r²SCAN predicts that an O atom (bonded to 2 In and 1 Zn; 3.57 Å from the defect) at interstitial H (charge -1; as H on metal; nearest metals In at 1.8 Å, Ga at 3.0 Å, Ga at 3.0 Å, In at 3.0 Å and Zn at 3.1 Å) in amorphous InGaZnO4 of low density (4.75 g/cm³) (remark: such values missed their lab check; a learned potential made the glass; usually not the lowest form at this charge) has an oxygen-17 quadrupolar coupling C_Q of 4.51 MHz and an asymmetry parameter η of the electric field gradient tensor of 0.86.